Simulation summary

At the r2SCAN+rVV10 level, an F atom (in F5W; bonded to W) of the adsorbed product of the step O-H* + WF6 → O-WF5* + HF on amorphous Al2O3 with 7.2 OH per nm² (coverage 0.90 per nm²) (remark: one small patch, and a learned potential made the glass; the surface is metastable, as it has a lower form; the product may have lower forms) shows a bond length F-W of 1.87 Å and a height above the adsorbate-free surface's top heavy atom of 2.4 Å. According to r2SCAN+rVV10, an F atom (in F5W; bonded to W) of the adsorbed product of the step O-H* + WF6 → O-WF5* + HF on (010)-oriented β-Ga2O3 with a hydroxylated surface (terminal OH: 5.8 × 10¹⁴ cm⁻², bridging OH: 5.8 × 10¹⁴ cm⁻²) (at a coverage of 0.73/nm²) (remark: the product may have lower forms) has a bond length F-W of 1.89 Å and a height above the adsorbate-free surface's top heavy atom of 2.3 Å.